Computed values

La3Ir0.5Sb0.5O7 in No. 63, random mixed crystal by HSE → calculated VBM–CBM gap 1.81 eV
Na3Sc2IrO6 in No. 12 by r²SCAN → absolute value of the nuclear quadrupole coupling constant of iridium 118 MHz, maximum iridium nuclear quadrupole resonance (NQR) frequency 58.8 MHz
ordered CdTe0.75S0.25 in No. 25, native S interstitial (S_i), in the growth that favours it most by r2SCAN+rVV10 with HSE06 band edges → defect formation energy ΔHD,q (q = +2, EF = EV) 1.58 eV
Cu2CdSnSe3S in Cm by GW (G₀W₀@HSE06) → calculated VBM–CBM gap 0.97 eV
IrCu2Ga8 in No. 12, 193Ir Mössbauer spectroscopy by r²SCAN → quadrupole splitting ΔEQ of Ir -0.68 mm/s, Vzz(Ir) -3.99 ×10²¹ V/m², asymmetry parameter η of the Ir EFG tensor 0.81
TiFePd14 in No. 123 by r2SCAN+SOC → μ_orb of Fe (spins ∥ c) 0.054 μB, orbital magnetic moment of iron with spins along the a axis 0.063 μB
ZnInAlO4 in No. 63, substitutional Gd impurity at the In site (Gd_In), in the growth that favours it most by r2SCAN with HSE06 band edges → defect formation energy ΔHD,q (q = 0, EF = EV) 0.45 eV
Sr2YCo2GaO7 in No. 46 by r²SCAN → smallest spin wave velocity 6.8 km s⁻¹
La2Ni15In2 in No. 166 by r2SCAN+SOC → magneto-crystalline anisotropy energy density K_MCA 0.017 MJ/m³, E_MCA 0.0019 meV per magnetic atom
TiPd3Au in P-1, 197Au Mössbauer spectrum by r²SCAN → quadrupole splitting ΔEQ of Au 0.96 mm/s, Vzz(Au) 8.34 ×10²¹ V/m², asymmetry parameter η of the Au EFG tensor 0.71
InSb–InxAl1−xSb (x = 0.75) heterointerface on In0.75Al0.25Sb(110) by HSE06+SOC → valence band step from In0.75Al0.25Sb to InSb 0.173 eV, calculated bandgap of InSb 0.143 eV
YZn3N3 in No. 194, substitutional Cr impurity at the Zn site (Cr_Zn), site 4f at 1/3 2/3 0.63 by r2SCAN with HSE06 band edges → transition level (+3/+4) above Ev 0.19 eV, triple donor level (+2/+3) above Ev 0.22 eV